Computed values

Ir3Cu (R-3m) | MACE-MPA-0 (machine-learned potential) | bulk modulus K: 316 GPa
SrCaMgTeO₆ (#8) | optPBE-vdW | bulk modulus K: 123 GPa
Co₄Al₃Si (#123) | HSE06 hybrid DFT (remark: doubtful) | bulk modulus K: 146 GPa
LaHgHfP₃ (#11) | DFT (PBEsol) | bulk modulus K: 77 GPa